When the molybdenum manganese silicide MoMn2Si [#225] is calculated with mBEEF, the formation energy per atom is -0.14 eV atom⁻¹.
We ran PBE0 on the scandium gallium aluminum nitride ScGa2AlN4 [#111] (-2.4% biaxial strain parallel to (100), zero out-of-plane strain) and found that its computed VBM–CBM gap is 4.81 eV.
When Cd3SeTe2 [#36] is calculated with r²SCAN, the mean atomic volume is 33.0 Å3/atom.
We ran r²SCAN on thortveitite-type scandium pyrogermanate and found that its lowest optical phonon frequency at Γ (imaginary shown as negative) is 31.77 cm⁻¹.
When Ti2CoNi3Al6 [I4mm] is calculated with PBEsol, the bulk modulus K is 151 GPa.
We ran LDA on ZnCo3Ge2 [P6/mmm] and found that its mean atomic volume is 13.1 Å3/atom.
When Hg3SSe2 [#156] (at 2 gigapascals) is calculated with Stillinger-Weber (force field), the mean atomic volume is 26.2 Å3/atom.
We ran PBEsol on Sc3GaO [Pm-3m] and found that its mean atomic volume is 15.9 Å3/atom.
We ran r2SCAN+D3(BJ) on Ga4TeSeS2 [Cm] and found that its lowest optical phonon frequency at Γ (imaginary shown as negative) is 60.33 cm⁻¹.
We ran rVV10 on Nb4S3Se5 [#156] and found that its formation energy per atom is -0.93 eV atom⁻¹.
We ran PET-OMAD-S (machine-learned potential) on HfTiLi [P4/nmm] and found that its C44 is 27.36 GPa, its Poisson's ratio (Voigt–Reuss–Hill average) is 0.324, its polycrystalline P-wave velocity is 3.148 km s⁻¹, its isotropic aggregate VS is 1.606 km s⁻¹ and its θD from elastic constants is 202.1 K.
When the lithium copper gallium oxide LiCuGa2O4 [#187] is calculated with PBEsol (remark: doubtful), the orientationally averaged effective hole mass (harmonic average) is 6.107 m₀.
We ran SOGGA on the barium magnesium arsenide Ba3Mg2As4 [#12] and found that its bulk modulus K is 44 GPa.
As measured, unstrained MgAl2O4 (spinel, Fd-3m) has a refractive index of 1.719 (at 589 nm, natural mineral). We ran HSE06+BSE on magnesium aluminum oxide spinel (uniaxially strained by +2.4% along [111]) and found that its refractive index n at 589 nm with electron-hole interaction is 1.783.
When Ca2LiOSb [#123] is calculated with HSE06, the crystal density is 3.758 g/cm³, the average distance from each atom to its closest neighbor is 2.473 angstrom, the lattice parameter along the a axis is 4.773 angstrom, the cell parameter along the c axis is 4.360 angstrom and the Sb-site bond length averaged over the 12 nearest neighbours is 3.280 angstrom.
We ran GW (G0W0@HSE06) on the potassium zinc indium selenide KZn2InSe4 [#23] and found that its computed lowest direct band-gap energy E_dir is 3.070 eV.